Computed values

the gas-phase ion-pair formation e⁻ + IrMeCl2 → IrMeCl⁺ + Cl⁻ + e⁻ was studied in CCSD(T)//ωB97X-D3(BJ) (remark: not checked against measurements), where its thermochemical threshold energy at 0 K equals 8.76 eV.
Within ωB97M-V/SMD//B3LYP-D4, Si–Si bond scission in SiH2(SiH3)-SiH3 (Si cluster model) by aqueous HF in the presence of HCl (microsolvated by 3 additional H2O, c(preassociated etchant) = 1 mol/L, direct path without an adduct) (remark: this method missed its lab check) is found to have an electronic energy of the transition state relative to the separated reactants (Si-F forms, Si-Si breaks and 3 H transfers) of 77.9 kJ/mol and an electronic energy of the product complex relative to the separated reactants of -115.7 kJ/mol.
Within DFT-r2SCAN, an O atom (bonded to 3 In and 1 Ga; 3.08 Å from the defect) at interstitial H (charge -1; as a hydroxyl; nearest metals Zn at 2.4 Å, Zn at 2.4 Å, Ga at 2.5 Å, In at 2.9 Å and Ga at 2.9 Å) in amorphous InGaZnO4 of low density (5.53 g/cm³) (remark: not checked against measurements; a learned potential made the glass; metals trap two of the electrons, and in HSE06 such forms are almost never as stable as charge +1; includes a lasting rearrangement of the glass; without the cell's charged background, about 0.2 eV higher per unit of positive charge; with the core hole its sign may differ) is found to have an initial-state O 1s binding-energy shift (relative to its element's mean in the defect-free film) of 0.30 eV and an initial-state O 1s binding-energy shift (relative to the same atom without the defect) of 0.06 eV.
A self-supporting film (orientation (100), thickness 1.14 nm) of metallic rhodium in Fm-3m, no. 225 (6 atomic layers thick, top surface covered by an ordered nitrogen overlayer at 6.9 atoms nm⁻², T = 300 K, current ∥ [011]) was studied in RPBE on rescaled r2SCAN geometries (remark: not checked against measurements), where its ballistic conductance per width equals 20.8 G₀/nm, its ballistic conductance per cross-sectional area equals 1.39 ×10¹⁵ S/m², its ratio to the bulk's ballistic conductance per area equals 0.616, its ratio to the bulk's conductivity (at the same constant relaxation time) equals 0.375 and its ratio to the clean film's ballistic conductance (along the same crystal direction) equals 0.773.
Rb3Au7 in Cmmm, no. 65 (r2SCAN-relaxed structure, a < c < b) was studied in r2SCAN + Boltzmann transport with a constant relaxation time (remark: this method missed its lab check on Hall coefficients for a constant mean free path; a component's sign depends on the scattering that is assumed; so anisotropic that a polycrystal's value can lie far from the mean), where its ordinary weak-field Hall coefficient at 295 K (negative if electron-like) (field along a) equals -1.30 ×10⁻¹⁰ m³/C, its ordinary weak-field Hall coefficient at 295 K (negative if electron-like) (field along b) equals 0.659 ×10⁻¹⁰ m³/C, its ordinary weak-field Hall coefficient at 295 K (negative if electron-like) (field along c) equals 8.29 ×10⁻¹⁰ m³/C and its ordinary weak-field Hall coefficient at 295 K (negative if electron-like) (averaged over directions) equals 2.55 ×10⁻¹⁰ m³/C.
Within DFT-r2SCAN, Mg-for-Ti substitution in amorphous Ti42Si8N50 (arithmetic mean over sites) (remark: not checked against measurements; a learned potential made the glass; some hops don't start from their lowest state; sites were chosen for an easy hop of the host's atom) is found to have a barrier to hop into a neighbouring Ti vacancy of 0.55 eV.
Within DFT-r2SCAN, the prismatic stacking fault (PSF) on the (11-20) plane of zinc(II) sulfide in P63mc, no. 186 (periodic array of 1/2[1-101] faults at 31 Å intervals) (remark: not checked against measurements; a shift away from the gap comes only from the repetition) is found to have a calculated band gap narrowing of 0.052 eV, a valence band edge relative to the perfect crystal's of 0.056 eV and a conduction band edge relative to the perfect crystal's of 0.003 eV.
The reaction O(surface) + H2S(g) → S(surface) + H2O(g) on initially bare monoclinic HfO2(-111), after replacing 6.9 O per nm² by S (1.31 nm² cell) was studied in (RPA+rSE)@PBEsol//r2SCAN+rVV10 (remark: not checked against measurements; a rebuilt layer, which a real surface needn't reach; rSE may overbind here), where its mean reaction energy (from zero up to this coverage) equals 0.47 eV.
Within ωB97M-V/SMD//B3LYP-D4, the aqueous cleavage of the Si-N bond of Si(NH2)2(OH)-NHSiH3 (a cluster model of silicon nitride) by acetic acid (associative pathway, 3 additional explicit waters, etchant concentration 1 mol/L) (remark: this method missed its lab check; probably overstates the barrier, as another protonated group would leave first; ωB97M-V's Si-N barriers are far below those from measured etch rates) is found to have a gas-phase electronic part of the Gibbs energy barrier at 25 °C of 51.5 kJ/mol, a continuum solvation part of the Gibbs energy barrier at 25 °C of 5.4 kJ/mol, a zero-point part of the Gibbs energy barrier at 25 °C of -7.9 kJ/mol, a thermal enthalpy part of the Gibbs energy barrier at 25 °C of -4.3 kJ/mol and an entropic (-TΔS) part of the Gibbs energy barrier at 25 °C of 13.0 kJ/mol.
the first intermediate in the aqueous oxidation of the Ge-Si bond of Ge(SiH3)(OH)2-SiH3 (a cluster model of SiGe) by H2O2 with F⁻ (3 further explicit waters, etchant at 1 mol/L, its parts already together, multistep oxidation; at this point: with the bond whole) was studied in B3LYP-D4/C-PCM, where its Ge-Si distance (bond to the leaving group) equals 2.762 Å.
Within ωB97X-D3(BJ), an intermediate of the gas-phase ligand exchange MoO2F2 + Al(CH3)2Cl → MoO2ClF + Al(CH3)2F (singlet, with both the old and the new bonds) is found to have a Mo-F distance (bond that the reaction breaks) of 2.13 Å, a Mo-F Mayer bond order (bond that the reaction breaks) of 0.32, a Al-Cl distance (bond that the reaction breaks) of 2.34 Å, a Al-Cl Mayer bond order (bond that the reaction breaks) of 0.50, a Mo-Cl distance (bond that the reaction forms) of 2.45 Å and a Mo-Cl Mayer bond order (bond that the reaction forms) of 0.67.
Within optB88-vdW//r2SCAN+rVV10, the reaction N-H* + MoO2Cl2 → N-MoO2Cl* + HCl at a full inhibitor layer of pivalic acid (bound by tBuCOOH + NH2* → C5H9O2* + NH3; 3.4 per nm²), less one molecule per cell, on amorphous Si3N4 with 4.3×10¹⁴ cm⁻² NH2 and 4.3×10¹⁴ cm⁻² NH (in-plane cell area 1.16 nm²) (remark: not checked against measurements; its edge-sharing tetrahedra may be unusually reactive; one patch of a glass that a learned potential made; the slab has a lower form) is found to have a transition-state energy (relative to the separated reactants) of 0.33 eV, an activation barrier (from the adsorbed state) of 1.43 eV, a reaction energy (from the separated reactants to the adsorbed products) of 0.12 eV and a reaction energy (from the separated reactants to the separated products) of 0.09 eV.
the aqueous cleavage of the Al-O bond of Al(OH)2(H2O)-OAl(OH)2(H2O) (a cluster model of Al2O3) by H2SO4 (3 further explicit waters, etchant at 1 mol/L, its parts already together, a path on which the metal first binds the new group) was studied in LC-ωPBE-D3(BJ)/SMD//B3LYP-D4 (remark: this method missed its lab check; in ωB97M-V/SMD it lies below a neighboring minimum, so is no barrier from that side; includes the metal's uptake of water; the metal may hold too few waters; forms with a further bridge, which can be much lower, were left out), where its Gibbs energy of the first transition state relative to the separated reactants (Al-O forms, 25 °C) equals -37.8 kJ/mol.
the gas-phase dissociation GaCl2(dmp) → GaCl(dmp) + Cl (dmp: 3-dimethylaminopropyl) was studied in PBE0-D3(BJ)//ωB97X-D3(BJ) (remark: not checked against measurements), where its bond dissociation energy at 0 K equals 4.62 eV.
HCl on an amorphous SiO2 surface with an Si-CH3 density of 4.1 nm⁻² (not dissociated, surface concentration 0.69E14 cm-2) was studied in r2SCAN+rVV10 (remark: one small patch, and a learned potential made the glass), where its deformation energy of the surface equals 0.02 eV, its deformation energy of the adsorbate equals 0.01 eV, its interaction energy of the deformed adsorbate and surface equals -0.40 eV, its nonlocal dispersion term of the adsorption energy equals -0.13 eV, its zero-point energy change on adsorption equals 0.05 eV and its highest harmonic wavenumber of the adsorbate equals 2712 cm-1.
Within PBEsol ΔSCF on r2SCAN+rVV10 geometries, a C atom (in C10H9Ru; bonded to 2 C and Ru, and to 3 Ru of the surface) of the adsorbed product of the step RuCp2 → C10H9Ru* + H* (RuCp2 dissociates at a C-H bond of a ring) on clean Ru(0001) (θ = 0.99 nm⁻²) (remark: not checked against measurements; the product may have lower forms) is found to have a core-level C 1s binding-energy shift (relative to C bonded to H, 2 C and Ru in gaseous RuCp2, after adding the adsorbate-free surface's work function) of -0.23 eV.
a-In-Ga-O (In:Ga = 1:2) containing an H_i defect was studied in HISS (remark: a learned potential made the glass; not checked against measurements), where its standard deviation over sites of the lowest single-hop barrier (charge +1, the proton moves to another O) equals 0.42 eV.
H3PO4-assisted hydrolysis of the Si–O bond in Si(OSiH3)2(CH3)-OSiH3 (a low-k organosilicate cluster model) in aqueous solution (associative pathway, 3 additional explicit waters, etchant concentration 1 mol/L) was studied in B3LYP-D4/C-PCM (remark: this method missed its lab check), where its Gibbs energy rise at 25 °C (between the two points that set ωB97M-V's barrier) equals 102.2 kJ/mol.
Within DFT-r2SCAN, an In atom (neighbours O at 2.05, 2.16, 2.18, 2.29 and 2.38 Å; nearest metal Zn at 3.13 Å; 2.13 Å from the defect) at an O vacancy (charge +1; the missing O was bonded to 4 In; nearest metals In at 1.9 Å, In at 2.1 Å, In at 2.1 Å, In at 2.5 Å and Zn at 3.2 Å) in a-In–Ga–Zn–O with cation ratio In:Ga:Zn = 5:1:3 (remark: a learned potential made the glass; the structure isn't a minimum in HSE06; it may ionize in a larger cell; this form is never the stable one in HSE06) is found to have a net s spin on the atom (in its PAW sphere) of 0.031 electrons, a net p spin on the atom (in its PAW sphere) of 0.018 electrons and a net d spin on the atom (in its PAW sphere) of 0.006 electrons.
Within r2SCAN on rescaled PBEsol geometries, a self-supporting film (orientation (110), thickness 0.8 nm) of cobalt monoaluminide in Pm-3m, no. 221 (4 atomic layers thick, top surface covered by an ordered fluorine overlayer at 8.9 atoms nm⁻²) is found to have a density of states at the Fermi level (per atom of the conductor) of 0.673 states/(eV atom).
the aqueous equilibrium [HfCl2(H2O)5]²⁺ + Cl⁻ ⇌ [HfCl3(H2O)5]⁺ was studied in r2SCAN-D4/SMD//B3LYP-D4 with no outer waters (remark: the same calculation in ωB97M-V/SMD missed its lab check; the method's mean absolute error on like measurements is 8.8 log units), where its log10 of the binding constant at 25 °C equals 7.4.
the gas-phase reaction Al(C2H5)F2 → Al(CH2)F2 + CH3 was studied in CCSD(T)//PBE0-D3(BJ) (remark: not checked against measurements), where its reaction enthalpy at 298 K equals 342.1 kJ/mol.
Interstitial Zr in monoclinic zirconium oxide (charge -1, spin 1/2, about C1 symmetry, nucleus: Zr with 7 O at 2.10 to 2.36 Å and 1 Zr at 2.63 Å, 5.11 Å from the atom with the most spin) was studied in DD-PBE0 on HSE06 geometries (remark: not checked against measurements), where its quadrupole coupling eQVzz/h of ⁹¹Zr equals 43.3 MHz.
F on O's site in amorphous In-Ga-Zn oxide (In:Ga:Zn = 5:1:6) (at an O site originally bonded to In at 1.99 Å, In at 2.19 Å, In at 2.20 Å, In at 2.24 Å) was studied in HISS (remark: a learned potential made the glass; not checked against measurements; one site in one model), where its transition level below conduction band (+1/-1) equals -0.25 eV.
Within r2SCAN+rVV10, rutile TiO2 with 1 Ti replaced by Hf in a supercell of 8 formula units ((110) thin film commensurately strained to SnO2, film space group Cm) (remark: not checked against measurements; functionals give different space groups; for one orientation of the dopants) is found to have a mean bond length of Ti of 1.938 Å, a shortest bond of Ti of 1.753 Å, an effective coordination number of Ti of 4.9, a largest displacement of Ti from its ideal site of 0.38 Å, a mean bond length of Hf of 2.099 Å and a shortest bond of Hf of 2.084 Å.
the gas-phase reaction [Ti(NCO)4]2 → 2 Ti(NCO)4 was studied in r2SCAN-D4//PBE0-D3(BJ) (remark: not checked against measurements), where its dissociation enthalpy at 298 K equals 43.4 kJ/mol.
Within RPBE//rev-vdW-DF2, CHNH2 on the Si-terminated (110) surface of Mo3Si (remark: the same calculation in rev-vdW-DF2 missed its lab check) is found to have a formation energy (against CH4(g), NH3(g) and H2(g)) of 1.64 eV.
Within ωB97M-V/SMD//B3LYP-D4, the aqueous oxidation of the Si-Si bond of Si(SiH3)(OH)2-SiH3 (a cluster model of silicon) by H2O2 with H3O⁺ (+3 explicit H2O, [preassociated etchant] = 1 M, stepwise oxidation) (remark: this method missed its lab check; the change with temperature is unreliable) is found to have a Gibbs energy barrier at 80 °C (largest rise from the reactants or any minimum reached first) of 101.3 kJ/mol and a log10 of the Eyring rate per bond in s⁻¹ (80 °C, 1 mol/L of preassociated etchant) of -2.1.
Within scalar-relativistic MP2, a neutral V atom interacting with a neutral Bi atom in vacuum (lowest electronic state found, relative to the separated-atom limit) (remark: not checked against measurements) is found to have an interaction energy (0.45 Å apart) of 3427.9 eV, an interaction energy (0.5 Å apart) of 2500.6 eV, an interaction energy (0.6 Å apart) of 1383.3 eV, an interaction energy (0.7 Å apart) of 790.9 eV, an interaction energy (0.8 Å apart) of 476.1 eV and an interaction energy (0.9 Å apart) of 301.1 eV.
Within ωB97X-D3(BJ), gaseous Ge(OH)⁺ (singlet, cation of: hydroxogermanium) is found to have a harmonic wavenumber (mode 1 of 4 in ascending order) of 182 cm-1, a harmonic wavenumber (mode 2 of 4 in ascending order) of 189 cm-1, a harmonic wavenumber (mode 3 of 4 in ascending order) of 912 cm-1 and a harmonic wavenumber (mode 4 of 4 in ascending order) of 3855 cm-1.
Migration of the Bi_Si–V_Si pair in elemental silicon-I (path: the lowest for long-range travel, charge -1) was studied in DFT-PBEsol (remark: a change of spin could lower the barrier), where its migration barrier equals 1.53 eV.
Within RPBE//r2SCAN+rVV10, the reaction SiHMe3 → SiMe3* + H* (dissociative adsorption) on bare Ir(111) (1.02 nm² cell) (remark: not checked against measurements) is found to have a reaction energy (from the separated reactants to the product) of -0.40 eV and a reaction energy (from the separated reactants to the product, at the best site found) of -0.46 eV.